Calculated properties

| Crystal | Space group | Case | Functional | Lowest zone-center optical phonon frequency (negative if imaginary) [1/cm] |
|---|---|---|---|---|
| NiCu2In4 | R-3m | biaxially strained by +2% in the (0001) plane | PBEsol | 69.74 |
| TiTa4Mo | C2/m | - | EAM (force field) | 80.55 |